Computed values

At the r2SCAN+U level, Ag₂Cl₄Fe (I4̄2m, #121) shows a formation energy of -0.82 eV/atom.
At the r2SCAN+U level, F₃Mn (C222₁, #20) (element: Li) shows a calculated band gap once filled with Li of 1.29 eV.